First-principles data

β-GaS (P6_3/mmc, no. 194), nanosheet, 2 ML / PET-MAD-S 1.6+D3(BJ) (machine-learned potential) / cleaving energy 0.31 J m-2
ordered Ge0.5Si0.5O2 (P2_1/c, no. 14) / revPBE+D3 / theoretical lowest direct bandgap 2.481 eV